Q: What does GGA-PBEsol give for a substitutional N impurity at the S site (next to 2 Hg and 4 Mg) in ordered Mg0.75Hg0.25S (Cmmm, No. 65) (sublattice concentration 1/16)?
A: The substitutional energy is 3.12 eV.